Simulation summary

Task: estimate the r²SCAN result for a substitutional In impurity at the Cd site (InCd) (next to 3 S and 1 Se) in Cd6 S4 Se1 Te1 (R3) (on 1 of 12 sublattice sites).
Answer: substitution energy 0.95 eV

Q: What does PBEsol give for Sn substituting for Nb in Ca2Nb2O7 (Fd-3m) (1 in 8)?
A: The substitution energy is 4.89 eV.